First-principles data

formula	symmetry	case	method	remark	result
gaseous TiBr4	-	name: titanium tetrabromide	ωB97M-V without VV10//ωB97X-D3(BJ)	-	magnitude of the dipole moment 0.00 D
bare C54-phase TiSi$_{2}$(001)	-	Cl atom (in Cl2HSi; bonded to Si, and to Ti of the surface; one of 2 alike) of reacted SiHCl3 (split into Cl2HSi (on Si and Ti) and Cl (on Ti)), at a coverage of 0.64/nm²	r2SCAN ΔSCF on r2SCAN+rVV10 geometries	its lab check passed, but had no case like this; the thin slab distorts; the surface is metastable, as it has a lower form; other products may be lower	binding energy of the Cl 2p3/2 photoemission line (zero at the Fermi level, calibrated using one measured line) 200.24 eV
gas-phase dissociation MnMe(CO) → Mn(CO) + CH3	-	-	r2SCAN-D4//ωB97X-D3(BJ)	not checked against measurements; a structure keeps a stray imaginary mode; a ligand is only loosely held, with no true bond	0 K bond dissociation energy 2.83 eV
otherwise H-covered Si(001)-2×1	-	reaction SnH3* + H* → SnH2* + H2(g) (elimination from an adsorbed fragment; the group's H leaves with the other site's H) at neighbouring atoms of two dimers in one row (Ge-SnH3 and Ge-H), 2.36 nm² cell	rev-vdW-DF2//r2SCAN+rVV10	not checked against measurements; its electronic state is in doubt; the path's product lies well above the lowest	surface reaction energy excluding product desorption 1.58 eV; desorption energy E$_{des}$ (gaseous product) 0.04 eV
dissociation of adsorbed SiH$_{4}$ into adsorbed SiH$_{3}$ and H on the Ni/Si-terminated NiSi(111) surface	-	-	harmonic transition-state theory on RPBE//rev-vdW-DF2	the saddle is mainly another motion than the bond's breaking	log10 of the reverse reaction rate per site in s⁻¹ at unit coverages and 300 °C 0.0; log10 of the reactive uptake coefficient per gas-surface collision at T = 300 °C -5.9
polar orthorhombic ZrO$_{2}$ with Ce substituting for 6.25% of the cations	-	film constrained in plane to the (111) net of the polar phase, biaxially strained by +2%, own lowest-energy orientation, alloy modeled by one Zr$_{30}$Ce$_{2}$O$_{64}$ SQS	PBEsol	not checked against measurements	theoretical bandgap energy (counting any defect levels) 2.03 eV
the gas-phase dissociation LaCl2Br → LaClBr + Cl	-	-	ωB97M-V//ωB97X-D3(BJ)	not checked against measurements	0 K bond dissociation energy 5.41 eV
Ni3Al	Pm-3m	interstitial H, under 1 bar of H2, if no compound forms	RPBE on rescaled r2SCAN geometries	not checked against measurements; run without spin, though r2SCAN would give the crystal moments; beyond the dilute limit, so only a formal value	log10 of the hydrogen solubility (atoms per host atom) at 100 °C 0.1; log10 of the hydrogen solubility (atoms per host atom) at 400 °C -1.7
amorphous HfO$_{2}$ with 6.7×10¹⁴ OH/cm²	-	reaction OH* + PhCOOH → C7H5O2* + H2O (PhCOOH = benzoic acid), 1.19 nm² supercell	r2SCAN+rVV10	not checked against measurements; one patch of a glass that a learned potential made; other bonds change too	reaction energy to the fully separated products, referenced to the separated reactants 0.11 eV; desorption energy E$_{des}$ of the gas-phase product 1.81 eV
breaking of the Si-N bond of the SiN_x model cluster SiF$_{3}$-NHSiH$_{3}$ by the HF/H$_{3}$O⁺ pair in water	-	extra explicit H2O: 3, etchant: 1 mol/L, preassociated, mechanism: associative, path: alternative to lowest found	ωB97M-V/SMD//B3LYP-D4	this method missed its lab check; rough, as a constrained structure stands in for a saddle; the vibrations don't confirm a saddle; a structure keeps a stray imaginary mode; ωB97M-V's Si-N barriers are far below those from measured etch rates	Gibbs free energy barrier at 25 °C (largest rise from the reactants or any preceding minimum) 59.3 kJ mol⁻¹
single H trapped at an O vacancy in amorphous Ga–Zn–O with an Ga:Zn cation ratio of 1:1	-	H attached to Ga at a distance of 1.55 Å, q = +1, no O closer to H than the one at 2.71 Å	r2SCAN	a learned potential made the glass; this method's wavenumbers just missed their lab check	highest-frequency H vibrational mode (harmonic) 1913 1/cm; QTAIM charge of H -0.39 e
amorphous form of HfOF$_{2}$	-	reaction Hf* + 4 F* + 2 Al(CH3)3(g) → Hf vacancy + HfF2(CH3)2(g) + 2 AlF(CH3)2(g) at a top Hf atom (originally bonded to 6 F), 1.39 nm² surface cell	r2SCAN+rVV10	this method missed its lab check on which materials etch; one site of one small amorphous model	net reaction energy per atom removed 3.31 eV
amorphous Al$_{2}$O$_{3}$ with 7.2×10¹⁴ OH/cm²	-	reaction O-H* + MoOCl4 → O-MoOCl3* + HCl at a full inhibitor layer of acetylacetone (enol) (bound by Hacac + OH* → C5H7O2* + H2O; 3.6 per nm²), 1.11 nm² supercell, gas pressure 10 Pa	transition-state theory on HSE06-D3(BJ)//r2SCAN+rVV10	not checked against measurements; a product has no bond to the surface, and might desorb; from a constrained structure, not a true saddle; one patch of a glass that a learned potential made; the adsorbed precursor is ionized, so this holds only at about one per cell; the slab has a lower form; with estimated vibrations	log₁₀ of the net reaction rate per surface site (s⁻¹) at 250 °C, side reactions ignored -11.6; log₁₀ of the net reaction rate per surface site (s⁻¹) at 400 °C, side reactions ignored -9.1; log₁₀ of the net reaction rate per surface site (s⁻¹) at 550 °C, side reactions ignored -7.5
gaseous octamethylcyclotetrasiloxane (OMCTS)	-	Si atom (bonded to 2 O and 2 C; one of 4 alike), gas phase, single molecule	PBEsol ΔSCF on r2SCAN+rVV10 geometries	-	vacuum-referenced Si 2p3/2 core-level binding energy calibrated against one experimental peak 106.79 eV; E$_{B}$(Si 2p3/2) − E$_{B}$(Si 2p3/2 of Si bonded to 4 H in gas-phase SiH$_{4}$) -0.31 eV
dissociation of adsorbed CH$_{3}$CHCO into adsorbed CH$_{2}$CHCO and H on Co(0001)	-	-	harmonic transition-state theory on RPBE//rev-vdW-DF2	-	log10 k$_{fwd}$ (s⁻¹) at 200 °C 5.6; log10 k$_{fwd}$ (s⁻¹) at 300 °C 6.9; log10 k$_{fwd}$ (s⁻¹) at 400 °C 7.7; log10 of the reverse reaction rate per site in s⁻¹ at unit coverages and 300 °C 6.8; log10 of the reactive uptake coefficient per gas-surface collision at T = 300 °C -7.9
Al/Rh-terminated RhAl(110) with adsorbed AlCl2F	-	-	RPBE//rev-vdW-DF2	the same calculation in rev-vdW-DF2 missed its lab check; some starts fell apart, so it may be short-lived	adsorption energy, with more negative values meaning stronger binding -1.15 eV; formation energy relative to Al(s), HCl(g), HF(g) and H$_{2}$(g) -4.26 eV